Calculated properties

According to r2SCAN+rVV10, Ge$_2$MgSb$_7$Te$_{14}$ (Cm) (far configuration) has a shortest Mg···Mg pair distance d$_{min}$ of 7.713 Å.